Computed values

| crystal | case | functional | remark | result |
|---|---|---|---|---|
| freestanding Hf0.5Zr0.5O2 membrane with (010) faces and 8 cation layers, derived from the polar oIII polymorph (Pca2_1) | spontaneous polarization along c, Hf/Zr/Hf/Zr plane sequence, bare slab | r2SCAN+rVV10 | not checked against measurements | average cation Bader charge in cation layer 1 from the surface (averaged over both surfaces) 2.57 e; average cation Bader charge in cation layer 2 from the surface (averaged over both surfaces) 2.66 e; average cation Bader charge in cation layer 3 from the surface (averaged over both surfaces) 2.67 e; average cation Bader charge in cation layer 4 from the surface (averaged over both surfaces) 2.67 e |
| a free-standing (001) film of 6 cation layers cut from polar orthorhombic (Pca21) HfO2 | polar axis c, with 1 × (F⁻ added on the positive face and H⁺ added on the negative face) per 26 Å² cell | r2SCAN+rVV10 | not checked against measurements | layer-averaged cation Bader charge (cation layer 1, numbered from the positive face of the polarisation) 2.63 e; layer-averaged cation Bader charge (cation layer 2, numbered from the positive face of the polarisation) 2.66 e; layer-averaged cation Bader charge (cation layer 3, numbered from the positive face of the polarisation) 2.66 e; layer-averaged cation Bader charge (cation layer 4, numbered from the positive face of the polarisation) 2.66 e; layer-averaged cation Bader charge (cation layer 5, numbered from the positive face of the polarisation) 2.66 e; layer-averaged cation Bader charge (cation layer 6, numbered from the positive face of the polarisation) 2.62 e |
| slab model of the monoclinic ZrO2 (001) surface (P21/c, free-standing, 6 cation layers) | with 1 × (3 O → 2 N) substitution on each surface per 27 Å² cell | r2SCAN+rVV10 | not checked against measurements | average cation Bader charge in cation layer 1 from the surface (averaged over both surfaces) 2.48 e; average cation Bader charge in cation layer 2 from the surface (averaged over both surfaces) 2.58 e; average cation Bader charge in cation layer 3 from the surface (averaged over both surfaces) 2.68 e |